Computed values

compound & symmetry & case & functional & remark & result \\
\hline
Co8Li3ZnGe4 & I4/mmm & - & BEEF-vdW & doubtful: it includes the strain energy of another functional's geometry & formation energy -0.03 eV/atom \\
Pd4P & I41/a & (001)-oriented surface, 11.1 Å slab & r²SCAN & - & work function 4.45 eV \\
Cu3CaO4 & Cmmm & Ba incorporated on the Ca sublattice (Ba_Ca), 1 of 4 replaced & PBEsol & doubtful & substitution energy 0.63 eV \\
Cu2LaP2 & - & film with its surfaces parallel to the (10-11) planes, film thickness ~12 Å, plane indexed on the ordered lattice, Hf replacing the outermost La atoms & PBEsol & - & density of states within about 0.2 eV of the Fermi level 0.452 states/eV per atom \\
CrMgRbF6 & P312 & Mn incorporated on the Cr sublattice (Mn_Cr), 1 of 6 replaced & HSE06 & - & calculated gap between filled and empty levels 3.502 eV; net spin moment of the cell 19 μB; largest spin moment on one atom 3.459 μB \\
Hg2ZnSTe2 & Cm & Se substituting for Te (site 2 of 4), 1 in 12 & MS-B86bl & doubtful: it includes the strain energy of another functional's geometry & substitution energy -0.17 eV \\
NiRu4Zr5 & P4/mmm & (110)-oriented surface, 4.5 Å slab & LDA & doubtful & density of states within about 0.2 eV of the Fermi level 0.654 states/eV per atom \\
ZnAu3Y4 & P4/mmm & neutral antisite Au on the Zn sublattice (Au_Zn), 32-atom host supercell & r²SCAN & - & mean outward shift of the defect site's first shell of neighbours -0.002 Å; largest shift of a host atom 0.129 Å \\